Simulation summary

crystal & space group & functional & remark & top zone-centre optical mode [1/cm] \\
\hline
TiHf2NbO8 & Cmmm & DFT (PBEsol) & without LO-TO splitting & 774 \\
Pd2AuBi4 & R-3m & DFT (PBEsol) & without LO-TO splitting & 152 \\